Calculated properties

## Sr4Cl5F3 (#6)
r2SCAN results
total magnetic moment per atom: 0.0 μB per atom

## LiPdAl2 (#225)
r2SCAN results
lowest principal value of ρe-ph at 300 K from the r2SCAN functional: 5.79 μΩ·cm
ratio of the largest to the smallest principal resistivity calculated with r2SCAN: 1
phonon contribution to the resistivity at 77 K (Ziman formula, r2SCAN meta-GGA): 0.69 μΩ·cm
phonon-limited temperature coefficient of resistivity α (r2SCAN, 300 K): 0.39 % per K
electron transport lifetime τtr at 300 K (Drude model, r2SCAN): 16.0 fs
r2SCAN plasma frequency: 7.27 eV